- CsNaPbF6 in P312: DFT-PBEsol formation energy -2.4 eV/atom
- CuNi2Sn in Pmmm, orthorhombic: DFT (r2SCAN) formation energy -0.1 eV/atom
- Ba3Fe2O9Zr in P-3m1, trigonal: GAM (remark: doubtful: it includes the strain energy of another functional's geometry) formation energy -2.0 eV/atom
- YbRu2Si2 in I4/mmm: PET-OMat-S (machine-learned potential) formation energy -0.9 eV/atom
- AsRhTi in P-62m, hexagonal: PET-OMAD-S (machine-learned potential) formation energy -0.9 eV/atom
- GaHf6Sb2 in P-62m, hexagonal: DFT (r2SCAN) formation energy -0.6 eV/atom
- AsK in P212121, orthorhombic: hybrid DFT (HSE06) formation energy -0.5 eV/atom; vs measured: formation enthalpy = -102.9 kJ/mol (298 K)
- HfZrTaSe6 in R3: HSE06+D3(BJ) (remark: doubtful: it includes the strain energy of another functional's geometry) formation energy -1.3 eV/atom
- CuMnPt3 in Cmcm, orthorhombic: AM05 (remark: not the ground state; doubtful: it includes the strain energy of another functional's geometry) formation energy -0.2 eV/atom
- BiSSbSeTe in Pm, monoclinic: r2SCAN+D3(BJ) formation energy -0.3 eV/atom
- diyttrium carbide electride: DFT-PBEsol formation energy -0.3 eV/atom
- ordered Si0.5Sn0.5 in P-3m1, trigonal: hybrid DFT (HSE06) formation energy 0.1 eV/atom
- AlBN2 in Pc, monoclinic: hybrid DFT (HSE06) formation energy -1.2 eV/atom
- I4MgV in P2/m, monoclinic, sheet, 1-layer: MS1 (remark: doubtful: it includes the strain energy of another functional's geometry) formation energy -1.1 eV/atom
- ordered Mg0.25Cd0.25Hg0.5Te0.375Se0.625 in I4mm, tetragonal: LAK (remark: doubtful: it includes the strain energy of another functional's geometry) formation energy -0.3 eV/atom
- oP10-chromium tetraboride: RPA@r2SCAN formation energy -0.3 eV/atom
- ordered Ba0.75Sr0.25CdSbBr in Pm, monoclinic: DFT-PBEsol formation energy -1.2 eV/atom
- Y5PtTe4 in I4/mmm: PET-OMat-S (machine-learned potential) formation energy -1.3 eV/atom
- AlCr5 in P4/mmm, tetragonal: PET-OMat-S (machine-learned potential) formation energy 0.0 eV/atom
- IrMoRe2Ta4 in Pmmm, orthorhombic: TPSS (remark: doubtful: it includes the strain energy of another functional's geometry) formation energy -0.4 eV/atom
- Ag2Au2CuNi4 in C2/m, monoclinic: DFT (r2SCAN) formation energy 0.2 eV/atom
- Hf5RhSb2 in I4/mcm, tetragonal: hybrid DFT (HSE06) (remark: doubtful: it includes the strain energy of another functional's geometry) formation energy -0.7 eV/atom
- MnFe5Co2 in Cmm2: MACE-MPA-0 (machine-learned potential) formation energy 0.0 eV/atom
- TaNb2C2 in R-3m: vdW-DF3-opt1 (remark: doubtful: it includes the strain energy of another functional's geometry) formation energy -0.6 eV/atom